Relaxed structures from a DFT study of C on Si's site near the interface of SiO2 on the polar faces of 4H-SiC (model 3)

They can include metastable forms and reference structures, such as a clean host or a free molecule. Learned potentials proposed many of the starting structures, and made any amorphous part.

A periodic cell (C92H8O62Si118, charge -2), relaxed in HSE06:
280
Lattice="11.0972 0 0 -0.4268 11.089 0 -0.2774 0.1456 26.3739" pbc="T T T"
C 4.117 4.488 0.589
C 3.272 7.482 0.59
C 8.038 0.782 0.675
C 5.03 1.519 0.709
C 10.131 3.005 0.745
C 7.141 3.763 0.676
C 5.512 9.642 0.695
C 0.038 0.047 0.764
C 1.955 2.173 0.758
C 1.152 5.211 0.755
C 9.296 5.961 0.8
C 6.313 6.705 0.772
C 0.333 8.165 0.805
C 8.514 8.97 0.819
C 2.411 10.406 0.844
Si 3.714 2.746 1.238
Si 9.771 1.255 1.29
Si 6.742 2.022 1.309
Si 8.849 4.236 1.332
Si 5.846 4.972 1.301
Si 2.867 5.733 1.264
Si 5.01 7.935 1.308
Si 4.188 10.878 1.294
Si 0.727 3.488 1.353
Si -0.106 6.447 1.379
Si 8.029 7.197 1.359
Si 2.03 8.651 1.383
Si 10.228 9.438 1.419
Si 7.181 10.177 1.375
Si 1.625 0.535 1.633
C 9.73 1.263 3.212
C 6.729 2.01 3.201
C 3.721 2.75 3.168
C 0.746 3.485 3.242
C 8.855 4.224 3.224
C 5.857 4.966 3.194
C 2.885 5.718 3.179
C 8.017 7.203 3.241
C 5.008 7.929 3.204
C 7.169 10.151 3.247
C 4.168 10.876 3.206
C -0.098 6.446 3.261
C 2.039 8.654 3.268
C 10.177 9.413 3.294
C 1.614 0.531 3.422
Si 8.439 2.495 3.848
Si 5.436 3.241 3.825
Si 2.459 3.988 3.837
Si 7.575 5.46 3.845
Si 4.583 6.201 3.837
Si 6.302 0.285 3.855
Si 3.344 1.036 3.896
Si 0.311 1.779 3.921
Si 10.564 4.722 3.874
Si 1.611 6.93 3.879
Si 9.726 7.683 3.893
Si 6.723 8.42 3.857
Si 3.742 9.155 3.87
Si 8.88 10.639 3.887
Si 0.767 9.873 3.957
C 6.3 0.276 5.745
C 8.438 2.493 5.742
C 5.442 3.236 5.722
C 2.461 3.982 5.737
C 7.578 5.456 5.738
C 4.586 6.198 5.73
C 6.723 8.411 5.746
C 3.328 1.027 5.777
C 0.321 1.769 5.796
C 10.572 4.721 5.763
C 1.61 6.933 5.768
C 9.721 7.677 5.778
C 3.738 9.155 5.76
C 0.76 9.884 5.826
C 8.87 10.63 5.775
Si 1.611 0.534 6.424
Si 9.714 1.267 6.402
Si 6.725 2.002 6.362
Si 3.74 2.754 6.381
Si 0.757 3.494 6.402
Si 8.864 4.223 6.373
Si 5.866 4.964 6.357
Si 2.886 5.701 6.386
Si -0.095 6.445 6.405
Si 8.008 7.181 6.379
Si 5.015 7.918 6.378
Si 2.039 8.651 6.422
Si 10.144 9.396 6.431
Si 7.157 10.132 6.385
Si 4.17 10.874 6.394
C 6.724 1.994 8.238
C 8.873 4.221 8.248
C 5.863 4.962 8.233
C 1.604 0.53 8.312
C 9.719 1.258 8.271
C 3.731 2.747 8.254
C 0.76 3.488 8.283
C 2.879 5.701 8.267
C -0.092 6.448 8.287
C 8.013 7.179 8.254
C 5.011 7.913 8.255
C 2.031 8.653 8.301
C 10.145 9.396 8.315
C 7.158 10.121 8.265
C 4.158 10.866 8.268
Si 8.016 0.761 8.888
Si 5.005 1.51 8.88
Si 2.037 2.26 8.944
Si 10.15 2.978 8.907
Si 7.154 3.73 8.85
Si 4.152 4.465 8.894
Si 1.176 5.208 8.937
Si 9.296 5.953 8.899
Si 6.305 6.689 8.876
Si 3.307 7.419 8.924
Si 8.44 8.889 8.935
Si 5.444 9.636 8.895
Si 2.454 10.375 8.942
Si 0.329 8.165 8.967
Si 10.56 11.124 8.958
C 4.997 1.504 10.745
C 7.156 3.73 10.704
C 6.31 6.692 10.743
C 8.018 0.748 10.757
C 2.04 2.26 10.841
C 10.153 2.965 10.782
C 4.141 4.464 10.766
C 1.168 5.204 10.825
C 9.306 5.952 10.772
C 3.301 7.416 10.806
C 8.447 8.874 10.833
C 5.442 9.631 10.768
C 2.445 10.371 10.835
C 0.33 8.168 10.878
C 10.55 11.126 10.86
Si 6.721 1.995 11.295
Si 8.876 4.216 11.338
Si 5.861 4.963 11.316
Si 5.018 7.901 11.393
Si 7.153 10.115 11.401
Si 4.168 10.869 11.407
Si 1.596 0.537 11.47
Si 9.681 1.275 11.493
Si 3.766 2.751 11.472
Si 0.741 3.482 11.488
Si 2.871 5.692 11.465
Si -0.101 6.429 11.493
Si 8.012 7.129 11.452
Si 2.048 8.643 11.517
Si 10.139 9.401 11.523
C 6.717 1.972 13.094
C 8.896 4.223 13.146
C 5.835 4.977 13.125
C 1.598 0.549 13.344
C 2.87 5.692 13.341
C 5.024 7.879 13.252
C 7.141 10.09 13.262
C 4.183 10.864 13.281
C 9.641 1.291 13.446
C 3.81 2.752 13.383
C 0.726 3.485 13.373
C -0.099 6.424 13.392
C 8.007 7.081 13.367
C 2.072 8.639 13.456
C 10.139 9.416 13.453
Si 6.324 0.312 13.787
Si 3.353 1.028 13.906
Si 8.267 2.637 13.893
Si 5.623 3.277 13.874
Si 7.518 5.233 13.884
Si 4.597 6.142 13.851
Si 6.728 8.336 13.855
Si 0.292 1.782 13.991
Si 10.499 4.695 13.982
Si 9.7 7.639 14.018
Si 3.844 9.143 13.972
Si 0.796 9.915 14.018
Si 8.779 10.626 14.022
Si 2.474 3.96 14.085
Si 1.606 6.88 14.079
C 7.12 3.712 15.095
O 6.48 0.541 15.389
O 3.355 0.84 15.523
O 4.758 6.048 15.464
H 9.674 7.633 15.495
O 6.68 8.245 15.475
O 0.176 1.817 15.645
O 2.461 3.97 15.629
O 10.093 4.716 15.572
O 4.226 9.172 15.589
O 0.999 10.07 15.65
O 8.456 10.573 15.637
O 1.515 6.852 15.726
H 7.118 3.718 16.177
Si 2.215 0.173 16.448
Si 5.54 8.769 16.504
Si 7.152 11.13 16.482
C 0.923 1.503 16.744
Si 4.608 6.085 17.065
Si 10.124 4.647 17.222
Si 1.611 6.225 17.246
O 8.106 1.292 17.291
O 6.311 9.972 17.28
O 5.126 7.577 17.505
O 0.595 5.012 17.562
O 3.131 5.855 17.604
O 5.528 4.955 17.731
O 0.722 2.016 17.799
O 9.332 3.388 17.779
O 2.501 10.787 17.79
O 9.419 6.003 17.882
O 1.357 7.441 18.346
Si 8.23 2.258 18.601
O 7.183 3.471 18.997
Si 5.755 4.166 19.12
O 6.952 1.057 19.434
O 4.5 3.177 19.43
Si 9.521 6.442 19.428
Si 2.54 10.592 19.382
O 9.345 1.809 19.729
O 10.333 7.827 19.714
Si 0.829 8.138 19.702
O 3.845 9.674 19.708
O 1.208 9.725 19.751
O 8.031 6.703 19.96
O 3.061 0.957 20.113
O 10.268 5.246 20.271
O 5.829 5.256 20.332
O 5.794 7.886 20.539
Si 3.94 2.241 20.632
Si 6.665 6.555 20.774
Si 6.517 0.81 20.93
Si 4.801 9.108 20.892
O 1.413 7.574 21.13
Si 9.222 1.752 21.31
O 5.209 1.658 21.433
O 5.719 10.346 21.374
O 3.076 3.173 21.658
Si 10.429 4.59 21.732
O 7.754 1.34 21.869
O 9.674 3.185 21.903
O 10.198 0.637 21.988
O 3.775 8.456 21.987
O 3.067 5.85 22.077
O 0.857 4.432 22.229
Si 2.576 7.398 22.232
O 7.089 6.346 22.343
Si 2.451 4.403 22.487
O 9.671 5.582 22.755
O 8.764 9.633 23.274
Si 8.262 5.982 23.379
Si 9.508 11.068 23.418
O 2.093 7.632 23.815
O 2.755 4.261 24.108
O -0.134 11.025 24.138
O 8.64 7.261 24.284
Si 8.075 8.734 24.421
O 9.031 0.816 24.462
O 7.801 4.898 24.473
O 6.467 8.639 24.542
O 5.304 4.149 24.619
O 7.147 2.428 24.682
O 3.976 9.132 24.72
O 5.958 11.112 24.693
O 4.124 6.431 24.796
Si 3.191 7.744 25.041
Si 3.932 4.84 25.078
Si 7.603 0.991 25.186
Si 6.784 3.886 25.186
Si 5.402 9.684 25.213
Si 0.815 0.393 25.577
O 1.359 1.964 25.733
O 8.566 9.389 25.811
O 1.74 10.556 25.814
H 4.762 1.644 25.985
H 9.888 3.171 26.022
H 0.816 5.344 26.032
H 9.043 6.125 26.084
H 6.058 6.857 26.052
H 0.052 8.323 26.083

A periodic cell (C92H8O62Si118, charge -2), relaxed in HSE06:
280
Lattice="11.0972 0 0 -0.4268 11.089 0 -0.2774 0.1456 26.3739" pbc="T T T"
C 4.1 4.485 0.595
C 3.268 7.475 0.592
C 0.028 0.049 0.747
C 8.027 0.787 0.667
C 5.021 1.519 0.706
C 10.123 3.007 0.737
C 7.121 3.761 0.674
C 5.502 9.641 0.684
C 1.948 2.175 0.754
C 1.146 5.212 0.753
C 9.29 5.961 0.789
C 6.304 6.703 0.763
C 0.328 8.164 0.796
C 8.508 8.973 0.806
C 2.398 10.405 0.823
Si 3.706 2.745 1.24
Si 9.763 1.257 1.278
Si 6.732 2.022 1.308
Si 0.721 3.489 1.348
Si 8.837 4.236 1.319
Si 5.833 4.973 1.297
Si 2.859 5.732 1.268
Si 8.023 7.198 1.346
Si 5.005 7.935 1.301
Si 4.179 10.876 1.281
Si -0.112 6.447 1.371
Si 2.025 8.65 1.372
Si 10.223 9.439 1.405
Si 7.172 10.178 1.36
Si 1.617 0.534 1.619
C 9.731 1.263 3.202
C 6.729 2.01 3.198
C 3.723 2.749 3.167
C 0.748 3.486 3.237
C 8.854 4.224 3.214
C 5.856 4.967 3.191
C 2.885 5.717 3.18
C 8.018 7.204 3.231
C 5.011 7.929 3.199
C 7.17 10.15 3.236
C 4.168 10.875 3.197
C -0.097 6.446 3.254
C 2.041 8.654 3.26
C 10.179 9.414 3.284
C 1.615 0.53 3.41
Si 6.304 0.284 3.846
Si 8.442 2.496 3.839
Si 5.439 3.242 3.821
Si 2.461 3.988 3.834
Si 7.577 5.461 3.837
Si 4.586 6.202 3.834
Si 6.726 8.42 3.848
Si 3.346 1.034 3.887
Si 0.314 1.778 3.912
Si 10.566 4.722 3.865
Si 1.613 6.93 3.873
Si 9.728 7.683 3.882
Si 3.746 9.155 3.862
Si 0.77 9.873 3.947
Si 8.882 10.639 3.876
C 6.312 0.275 5.738
C 8.449 2.493 5.735
C 5.453 3.236 5.719
C 2.472 3.981 5.734
C 7.589 5.456 5.732
C 4.597 6.198 5.728
C 6.734 8.411 5.74
C 3.339 1.026 5.771
C 0.332 1.768 5.788
C 10.582 4.721 5.756
C 1.621 6.932 5.762
C 9.731 7.677 5.77
C 3.749 9.154 5.754
C 0.771 9.883 5.817
C 8.88 10.63 5.766
Si 1.624 0.533 6.415
Si 9.726 1.266 6.393
Si 6.737 2.002 6.356
Si 3.753 2.753 6.376
Si 0.769 3.494 6.394
Si 8.876 4.223 6.365
Si 5.878 4.964 6.353
Si 2.898 5.701 6.381
Si -0.084 6.445 6.397
Si 8.02 7.181 6.372
Si 5.027 7.918 6.373
Si 2.051 8.65 6.414
Si 10.156 9.396 6.421
Si 7.169 10.131 6.377
Si 4.183 10.874 6.387
C 6.744 1.994 8.233
C 8.892 4.222 8.242
C 5.883 4.961 8.231
C 8.033 7.178 8.25
C 1.626 0.529 8.303
C 9.738 1.258 8.262
C 3.752 2.746 8.25
C 0.78 3.488 8.276
C 2.899 5.7 8.264
C -0.072 6.448 8.282
C 5.032 7.913 8.252
C 2.051 8.65 8.294
C 10.164 9.394 8.306
C 7.178 10.12 8.259
C 4.182 10.866 8.262
Si 7.177 3.729 8.846
Si 8.036 0.76 8.88
Si 5.027 1.51 8.878
Si 2.059 2.26 8.936
Si 10.171 2.978 8.897
Si 4.173 4.465 8.892
Si 1.198 5.209 8.931
Si 9.317 5.952 8.893
Si 6.327 6.689 8.872
Si 3.329 7.418 8.919
Si 8.461 8.89 8.929
Si 5.466 9.636 8.893
Si 2.48 10.372 8.928
Si -0.515 11.122 8.944
Si 0.35 8.167 8.959
C 8.046 0.746 10.748
C 5.028 1.504 10.747
C 7.187 3.731 10.703
C 6.339 6.691 10.74
C 2.07 2.261 10.834
C 10.181 2.965 10.772
C 4.17 4.464 10.767
C 1.198 5.205 10.822
C 9.336 5.951 10.769
C 3.332 7.413 10.804
C 8.475 8.876 10.831
C 5.472 9.63 10.77
C 2.484 10.365 10.816
C -0.514 11.123 10.843
C 0.359 8.172 10.873
Si 6.755 1.994 11.294
Si 8.908 4.214 11.336
Si 5.891 4.963 11.312
Si 1.637 0.526 11.437
Si 8.043 7.129 11.446
Si 5.049 7.899 11.395
Si 7.183 10.117 11.403
Si 4.199 10.868 11.407
Si 9.714 1.27 11.474
Si 3.795 2.751 11.473
Si 0.767 3.482 11.477
Si 2.903 5.691 11.467
Si -0.068 6.434 11.484
Si 2.082 8.643 11.508
Si 10.168 9.406 11.519
C 6.766 1.973 13.094
C 8.938 4.224 13.15
C 5.873 4.976 13.121
C 1.661 0.525 13.296
C 5.063 7.874 13.258
C 7.174 10.095 13.27
C 4.219 10.864 13.288
C 9.687 1.284 13.409
C 3.844 2.754 13.392
C 0.757 3.487 13.369
C 2.907 5.692 13.351
C -0.055 6.436 13.383
C 8.046 7.081 13.359
C 2.115 8.64 13.447
C 10.171 9.425 13.457
Si 6.356 0.32 13.792
Si 3.386 1.025 13.907
Si 0.366 1.745 13.923
Si 8.328 2.63 13.9
Si 5.668 3.276 13.869
Si 7.556 5.235 13.879
Si 4.638 6.135 13.861
Si 6.769 8.335 13.852
Si 10.536 4.717 13.972
Si 9.737 7.646 14.011
Si 3.888 9.14 13.98
Si 0.841 9.911 14.004
Si 8.806 10.646 14.027
Si 2.498 3.96 14.088
Si 1.648 6.893 14.078
C 7.162 3.714 15.091
O 6.475 0.573 15.395
O 3.338 0.864 15.529
O 4.807 6.007 15.476
H 9.709 7.651 15.487
O 6.742 8.238 15.47
O 2.412 3.966 15.632
O 10.115 4.87 15.567
O 4.282 9.157 15.598
O 1.047 10.068 15.635
O 8.469 10.683 15.649
O 1.561 6.911 15.732
C 0.232 1.7 15.832
O 10.262 2.182 16.112
H 7.116 3.729 16.172
Si 7.572 0.108 16.504
Si 2.234 0.165 16.463
Si 5.611 8.766 16.507
O 1.025 1.242 16.794
Si 4.67 6.072 17.082
Si 10.185 4.872 17.195
Si 1.668 6.332 17.267
O 6.372 9.98 17.265
O 7.984 1.39 17.355
O 5.232 7.552 17.5
O 0.648 5.109 17.571
O 3.175 5.929 17.614
O 5.519 4.892 17.77
O 2.507 10.798 17.81
O 9.415 3.641 17.89
O 9.464 6.184 17.87
Si 8.404 2.491 18.448
O 1.372 7.512 18.382
O 7.149 3.337 19.026
Si 5.749 4.112 19.172
Si 9.511 6.546 19.449
Si 2.546 10.605 19.414
O 6.218 0.675 19.526
O 9.185 1.702 19.63
O 4.496 3.18 19.58
O 10.309 7.928 19.727
Si 0.808 8.213 19.732
O 3.756 9.604 19.816
O 1.166 9.794 19.759
O 8.011 6.765 19.952
O 3.022 0.967 20.133
O 5.89 5.242 20.336
O 10.246 5.33 20.278
O 5.747 7.896 20.534
Si 3.903 2.208 20.744
Si 6.646 6.591 20.77
Si 4.713 9.05 21.006
Si 6.225 0.665 21.062
Si 9.04 1.711 21.225
O 1.326 7.628 21.173
O 5.042 1.632 21.719
O 2.931 3.13 21.685
O 9.453 3.202 21.709
Si 10.307 4.56 21.701
O 5.502 10.247 21.732
O 7.606 1.252 21.775
O 10.094 0.691 21.947
O 2.86 5.78 22.09
O 3.729 8.289 22.052
O 0.696 4.299 22.274
O 7.05 6.41 22.344
Si 2.46 7.341 22.279
Si 2.297 4.329 22.53
O 9.573 5.519 22.765
O 8.774 9.65 23.259
Si 8.195 6.007 23.388
Si 9.479 11.107 23.383
O 2.015 7.601 23.871
O 2.658 4.233 24.147
O -0.154 11.098 24.095
O 8.646 7.281 24.264
O 8.997 0.824 24.445
Si 8.079 8.755 24.407
O 7.676 4.969 24.495
O 6.473 8.661 24.537
O 5.226 4.079 24.626
O 7.16 2.454 24.668
O 3.965 9.101 24.715
O 5.922 11.134 24.704
O 4.081 6.395 24.776
Si 3.169 7.721 25.045
Si 3.871 4.808 25.078
Si 7.577 1.005 25.178
Si 6.723 3.886 25.186
Si 5.383 9.687 25.194
Si 0.801 0.407 25.553
O 1.355 1.972 25.729
O 8.575 9.397 25.802
O 1.72 10.558 25.793
H 4.751 1.649 25.982
H 9.885 3.173 26.013
H 0.817 5.346 26.029
H 6.047 6.853 26.043
H 9.04 6.128 26.073
H 0.05 8.319 26.074

A periodic cell (C91H8O62Si119), relaxed in r2SCAN:
280
Lattice="11.0972 0 0 -0.4268 11.089 0 -0.2774 0.1456 26.3739" pbc="T T T"
C 4.124 4.495 0.592
C 3.276 7.487 0.578
C 0.04 0.056 0.744
C 8.035 0.79 0.663
C 5.033 1.53 0.692
C 1.96 2.187 0.746
C 10.132 3.017 0.722
C 7.142 3.77 0.661
C 1.155 5.225 0.737
C 5.51 9.648 0.667
C 9.299 5.974 0.781
C 6.315 6.713 0.753
C 0.336 8.179 0.785
C 8.513 8.981 0.812
C 2.42 10.415 0.839
Si 3.718 2.755 1.228
Si 9.774 1.268 1.268
Si 6.742 2.033 1.298
Si 0.728 3.502 1.33
Si 8.852 4.249 1.311
Si 5.853 4.984 1.291
Si 2.869 5.742 1.254
Si 8.03 7.208 1.341
Si 5.014 7.945 1.292
Si 4.193 10.889 1.277
Si -0.103 6.462 1.359
Si 2.033 8.662 1.367
Si 10.23 9.45 1.401
Si 7.177 10.187 1.359
Si 1.627 0.548 1.616
C 9.732 1.283 3.196
C 6.731 2.029 3.192
C 3.725 2.767 3.16
C 0.749 3.506 3.225
C 8.857 4.245 3.208
C 5.862 4.986 3.185
C 2.887 5.737 3.17
C -0.096 6.468 3.245
C 8.018 7.223 3.227
C 5.011 7.949 3.192
C 7.168 10.17 3.234
C 4.173 10.895 3.195
C 2.042 8.673 3.256
C 10.178 9.434 3.28
C 1.617 0.551 3.407
Si 6.304 0.306 3.844
Si 8.443 2.517 3.832
Si 5.44 3.263 3.813
Si 2.461 4.009 3.822
Si 7.579 5.482 3.832
Si 4.586 6.223 3.824
Si 6.725 8.441 3.845
Si 3.347 1.055 3.882
Si 0.313 1.801 3.904
Si 10.567 4.745 3.855
Si 1.613 6.952 3.865
Si 9.727 7.705 3.876
Si 3.745 9.177 3.857
Si 0.769 9.894 3.942
Si 8.881 10.661 3.87
C 6.303 0.305 5.742
C 8.441 2.523 5.733
C 5.447 3.266 5.717
C 2.466 4.012 5.73
C 7.582 5.487 5.73
C 4.591 6.229 5.723
C 6.724 8.441 5.742
C 3.331 1.055 5.771
C 0.324 1.798 5.786
C 10.575 4.752 5.752
C 1.613 6.964 5.76
C 9.721 7.709 5.769
C 3.741 9.184 5.755
C 0.762 9.913 5.817
C 8.871 10.66 5.766
Si 5.871 4.996 6.345
Si 1.613 0.563 6.409
Si 9.716 1.297 6.388
Si 6.729 2.033 6.351
Si 3.746 2.785 6.367
Si 0.76 3.526 6.383
Si 8.867 4.255 6.357
Si 2.891 5.736 6.371
Si -0.094 6.479 6.387
Si 8.009 7.214 6.368
Si 5.016 7.949 6.371
Si 2.042 8.683 6.411
Si 10.145 9.429 6.417
Si 7.159 10.162 6.377
Si 4.172 10.903 6.387
C 6.728 2.03 8.236
C 3.739 2.786 8.25
C 8.874 4.261 8.241
C 5.869 5.002 8.232
C 1.607 0.568 8.308
C 9.721 1.296 8.267
C 0.764 3.529 8.273
C 2.886 5.746 8.262
C -0.091 6.495 8.279
C 8.015 7.221 8.253
C 5.012 7.952 8.263
C 2.034 8.694 8.303
C 10.147 9.439 8.312
C 7.16 10.159 8.27
C 4.16 10.902 8.273
Si 7.157 3.766 8.839
Si 10.991 0.077 8.948
Si 8.018 0.799 8.883
Si 5.012 1.546 8.872
Si 2.043 2.299 8.919
Si 10.15 3.018 8.884
Si 4.158 4.509 8.878
Si 1.182 5.259 8.905
Si 9.297 5.995 8.882
Si 6.309 6.73 8.871
Si 3.306 7.464 8.925
Si 8.446 8.933 8.931
Si 5.447 9.675 8.896
Si 2.455 10.416 8.939
Si 0.331 8.216 8.955
C 7.157 3.769 10.703
C 8.02 0.791 10.767
C 5.005 1.542 10.751
C 2.048 2.312 10.825
C 10.153 3.014 10.769
C 4.149 4.516 10.765
C 1.176 5.272 10.798
C 9.309 6.001 10.765
C 6.315 6.739 10.751
C 3.295 7.472 10.837
C 8.457 8.927 10.849
C 5.444 9.673 10.784
C -0.113 0.091 10.868
C 0.331 8.235 10.881
C 2.443 10.423 10.854
Si 6.727 2.035 11.303
Si 8.873 4.264 11.314
Si 5.874 5.008 11.307
Si 3.778 2.795 11.432
Si 0.747 3.549 11.406
Si 2.875 5.741 11.445
Si 8.02 7.181 11.446
Si 5.021 7.945 11.403
Si 7.158 10.157 11.411
Si 4.168 10.907 11.412
Si 1.598 0.596 11.472
Si 9.684 1.323 11.479
Si -0.097 6.5 11.455
Si 2.032 8.709 11.544
Si 10.148 9.465 11.541
C 6.722 2.007 13.117
C 8.892 4.27 13.13
C 5.856 5.018 13.125
C 0.736 3.587 13.284
C 5.018 7.914 13.279
C 7.14 10.132 13.286
C 4.175 10.898 13.301
C 1.597 0.65 13.366
C 3.823 2.802 13.365
C 2.874 5.732 13.374
C -0.093 6.511 13.355
C 8.021 7.138 13.373
C 9.644 1.348 13.461
C 10.151 9.499 13.509
C 2.043 8.72 13.561
Si 6.314 0.343 13.797
Si 3.364 1.075 13.911
Si 0.272 1.909 13.937
Si 8.279 2.684 13.899
Si 5.652 3.327 13.882
Si 2.475 3.98 13.91
Si 10.492 4.798 13.877
Si 7.535 5.293 13.89
Si 4.626 6.169 13.857
Si 6.731 8.37 13.87
Si 9.709 7.713 14.027
Si 3.834 9.174 14.007
Si 8.773 10.683 14.047
Si 1.588 6.935 14.077
Si 0.782 10.067 14.14
C 7.149 3.761 15.119
O 6.412 0.515 15.415
O 3.414 0.977 15.544
O 10.165 4.913 15.486
O 4.76 5.927 15.477
H 9.709 7.669 15.506
O 6.656 8.204 15.493
O 0.248 2.271 15.552
O 2.42 3.775 15.555
O 4.186 9.129 15.637
O 8.426 10.632 15.672
O 1.497 6.724 15.752
O 0.932 10.473 15.779
H 7.177 3.723 16.203
Si 1.319 3.045 16.492
Si 5.501 8.693 16.525
Si 7.067 11.056 16.488
Si 2.363 0.4 16.625
Si 10.066 4.595 17.084
Si 4.666 5.965 17.08
Si 1.664 6.08 17.228
O 0.802 4.526 17.299
O 6.261 9.891 17.309
O 1.831 1.797 17.384
O 7.859 1.164 17.459
O 5.108 7.47 17.519
O 9.522 3.274 17.609
O 3.16 5.644 17.553
O 5.523 4.808 17.793
O 2.683 10.677 17.786
O 9.757 5.996 17.857
O 1.273 7.071 18.44
Si 7.688 1.712 18.938
O 7.038 3.185 19.093
Si 5.673 4.026 19.21
Si 9.599 6.32 19.443
Si 2.619 10.432 19.378
O 4.418 3.045 19.558
O 1.276 9.528 19.615
O 6.604 0.699 19.666
Si 0.815 7.978 19.74
O 9.053 1.565 19.794
O 8.044 6.429 19.828
O 10.307 7.753 19.764
O 3.912 9.534 19.778
O 3.035 0.781 20.152
O 10.379 5.143 20.271
O 5.806 5.151 20.371
O 5.899 7.809 20.479
Si 3.839 2.081 20.748
Si 6.713 6.439 20.739
Si 4.815 8.901 20.974
O 1.38 7.471 21.173
Si 6.33 0.586 21.258
Si 9.085 1.669 21.392
O 5.057 1.505 21.645
O 2.935 2.986 21.736
O 5.606 10.133 21.679
O 9.459 3.169 21.831
Si 10.378 4.489 21.757
O 10.162 0.646 22.019
O 7.637 1.209 21.993
O 3.812 8.148 21.988
O 2.926 5.654 22.093
O 0.746 4.188 22.346
O 7.139 6.312 22.299
Si 2.527 7.218 22.285
Si 2.346 4.223 22.59
O 9.68 5.565 22.724
O 8.741 9.63 23.255
Si 8.281 5.965 23.381
Si 9.511 11.043 23.451
O 2.051 7.561 23.833
O -0.118 10.994 24.124
O 2.724 4.161 24.186
O 8.654 7.256 24.26
Si 8.06 8.721 24.409
O 9.045 0.823 24.474
O 7.807 4.879 24.456
O 6.453 8.605 24.518
O 5.299 4.138 24.595
O 7.141 2.419 24.657
O 3.967 9.104 24.672
O 5.973 11.092 24.655
O 4.095 6.396 24.757
Si 3.181 7.721 25.041
Si 3.926 4.81 25.093
Si 7.6 0.985 25.183
Si 6.778 3.876 25.177
Si 5.39 9.669 25.184
Si 0.829 0.389 25.564
O 1.365 1.966 25.699
O 8.556 9.404 25.783
O 1.756 10.551 25.788
H 4.762 1.657 25.967
H 9.889 3.185 25.997
H 0.822 5.364 26.011
H 6.059 6.859 26.032
H 9.05 6.138 26.065
H 0.056 8.339 26.061
